First-principles data

Q: What does CCSD(T)//ωB97X-D3(BJ) give for gaseous Se(CF3)Cl (name: chloro(trifluoromethyl)selenium) (remark: not checked against measurements)?
A: The IP_vert is 9.91 eV, the adiabatic ionization energy is 9.70 eV, the vertical electron affinity (VEA) is 0.60 eV, the adiabatic electron affinity (EA_a) is 2.02 eV and the first VDE of the corresponding monoanion is 3.28 eV.

Task: estimate the ωB97M-V//ωB97X-D3(BJ) result for gaseous Ag(C2H4) (name: (ethylene)silver) (remark: not checked against measurements).
Answer: IP_vert 6.17 eV, adiabatic ionization energy 5.86 eV, vertical electron affinity (VEA) 0.57 eV, electron affinity (adiabatic, anion in loosely held pieces) 1.11 eV and vertical detachment energy of the anion (weakly bound fragments) 1.17 eV

Task: estimate the PBE0-D3(BJ)//ωB97X-D3(BJ) result for gaseous Mo(CO)5(OH2) (name: aquapentacarbonylmolybdenum) (remark: not checked against measurements).
Answer: IP_vert 7.92 eV, adiabatic ionization energy 7.59 eV, vertical electron affinity (VEA) 1.00 eV, electron affinity (adiabatic, anion in loosely held pieces) 1.54 eV and vertical detachment energy of the anion (weakly bound fragments) 2.56 eV

Task: estimate the r2SCAN-D4//ωB97X-D3(BJ) result for gaseous AlCl3 (name: aluminium trichloride) (remark: this method's mean absolute error is over its lab check's limit).
Answer: IP_vert 11.13 eV

Q: What does B2GP-PLYP-D3(BJ)//ωB97X-D3(BJ) give for gaseous BMe(NMe2) (name: (dimethylamido)(methyl)boron) (remark: not checked against measurements)?
A: The IP_vert is 6.93 eV and the adiabatic ionization energy is 5.60 eV.

Q: What does PBE0-D3(BJ)//ωB97X-D3(BJ) give for gaseous Zn(Me-amd) (name: (N,N'-dimethylacetamidinato)zinc) (remark: not checked against measurements)?
A: The IP_vert is 6.78 eV, the adiabatic ionization energy is 6.56 eV, the vertical electron affinity (VEA) is 0.52 eV, the adiabatic electron affinity (rearranged anion) is 1.28 eV and the vertical detachment energy (VDE) of the structurally rearranged anion is 2.34 eV.

Task: estimate the ωB97M-V//ωB97X-D3(BJ) result for gaseous Sn(tBu)(NMe2)2 (name: (tert-butyl)bis(dimethylamido)tin) (remark: not checked against measurements).
Answer: IP_vert 6.60 eV, adiabatic ionization energy 5.95 eV, vertical electron affinity (VEA) 1.38 eV, adiabatic electron affinity (EA_a) 2.05 eV and first VDE of the corresponding monoanion 2.38 eV

Q: What does B2GP-PLYP-D3(BJ)//ωB97X-D3(BJ) give for gaseous InCl(NH2)2 (name: diamidochloroindium) (remark: not checked against measurements)?
A: The IP_vert is 9.53 eV, the adiabatic ionization energy is 8.88 eV, the vertical electron affinity (VEA) is 0.15 eV, the adiabatic electron affinity (EA_a) is 1.09 eV and the first VDE of the corresponding monoanion is 2.18 eV.

Task: estimate the B2GP-PLYP-D3(BJ)//ωB97X-D3(BJ) result for gaseous MoO(OH) (name: hydroxooxomolybdenum) (remark: not checked against measurements).
Answer: IP_vert 7.93 eV, adiabatic ionization energy 7.86 eV, vertical electron affinity (VEA) 0.88 eV, adiabatic electron affinity (EA_a) 0.97 eV and first VDE of the corresponding monoanion 0.98 eV

Task: estimate the ωB97M-V//ωB97X-D3(BJ) result for gaseous AlMe2(OEt) (name: ethoxodimethylaluminium) (remark: not checked against measurements).
Answer: IP_vert 9.71 eV and adiabatic ionization energy 8.99 eV

Q: What does CCSD(T)//ωB97X-D3(BJ) give for gaseous Cu(allyl) (name: (allyl)copper) (remark: not checked against measurements)?
A: The IP_vert is 7.94 eV, the adiabatic ionization energy is 7.33 eV, the vertical electron affinity (VEA) is 0.57 eV, the adiabatic electron affinity (rearranged anion) is 0.62 eV and the vertical detachment energy (VDE) of the structurally rearranged anion is 0.68 eV.

Task: estimate the r2SCAN-D4//ωB97X-D3(BJ) result for gaseous RuO3F2 (name: difluorotrioxoruthenium) (remark: not checked against measurements).
Answer: IP_vert 12.77 eV, adiabatic ionization energy (rearranged cation) 10.94 eV, vertical electron affinity (VEA) 4.21 eV, adiabatic electron affinity (EA_a) 4.54 eV and first VDE of the corresponding monoanion 4.62 eV

Task: estimate the B2GP-PLYP-D3(BJ)//ωB97X-D3(BJ) result for gaseous Rh(iPr-amd)(CO) (name: carbonyl(N,N'-diisopropylacetamidinato)rhodium) (remark: not checked against measurements; spin-contaminated).
Answer: IP_vert 7.36 eV

Task: estimate the CCSD(T)//ωB97X-D3(BJ) result for gaseous Al(NMe2)2 (name: bis(dimethylamido)aluminium) (remark: not checked against measurements).
Answer: IP_vert 7.13 eV, adiabatic ionization energy 6.27 eV, vertical electron affinity (VEA) 0.80 eV, adiabatic electron affinity (EA_a) 1.22 eV and first VDE of the corresponding monoanion 1.53 eV

Task: estimate the ωB97M-V//ωB97X-D3(BJ) result for gaseous BMe3(NCMe) (name: (acetonitrile)trimethylboron) (remark: not checked against measurements).
Answer: IP_vert 9.26 eV, adiabatic ionization energy 8.13 eV, adiabatic electron affinity (EA_a) 0.23 eV and first VDE of the corresponding monoanion 1.70 eV

Q: What does CCSD(T)//ωB97X-D3(BJ) give for gaseous LaCl3(C2H4) (name: trichloro(ethylene)lanthanum) (remark: not checked against measurements)?
A: The IP_vert is 11.00 eV, the adiabatic ionization energy is 9.73 eV, the vertical electron affinity (VEA) is 0.79 eV, the adiabatic electron affinity (EA_a) is 1.74 eV and the first VDE of the corresponding monoanion is 2.56 eV.